Th2Rh3Si5 (space group Ibam) by PBE => net spin moment 0.00 μ_B/atom
Cr2V7B2C7 (space group Cmmm) by PBE => net spin moment 0.00 μ_B/atom
Ti3Zn2 (space group I4/mmm) by PBE => net spin moment 0.00 μ_B/atom
arsenopyrite-type RuSbTe by r²SCAN+rVV10 => net spin moment 0.00 μ_B/atom
La2Ir5PbB2 (space group P4/mbm) by r²SCAN => net spin moment 0.00 μ_B/atom
MoCoAs2O6 (space group I-42d) by r²SCAN+U => net spin moment 0.00 μ_B/atom
Br2·H2O (space group C2/c) by r²SCAN+rVV10 => net spin moment 0.00 μ_B/atom
BeMnO3 (space group Fddd) by r²SCAN+U => net spin moment 0.00 μ_B/atom
In8RhCe2 (space group P4/mmm) by r²SCAN => net spin moment 0.00 μ_B/atom
VCrKF6 (space group Cmc21) by r²SCAN+U => net spin moment 0.00 μ_B/atom
BiAuCa2 (space group Fm-3m) by PBE => net spin moment 0.00 μ_B/atom
MgAuIn (space group P-62m) by r²SCAN => net spin moment 0.00 μ_B/atom
AsCl9 (space group C2/c) by r²SCAN+D4 => net spin moment 0.00 μ_B/atom
ZrMg5 (space group P-62m) by r²SCAN => net spin moment 0.00 μ_B/atom
AgCs2P (space group Cmcm) by PBE => net spin moment 0.00 μ_B/atom
CrLi2F4 (space group C2/m) by r²SCAN+U => net spin moment 0.00 μ_B/atom